First-principles data

crystal & space group & theory & average electron effective mass [m_0] \\
\hline
Zn4SSeTe2 & P3m1 & PBEsol & 0.10 \\
MgCdZn2Te4 & I-42m & MGGAC & 0.19 \\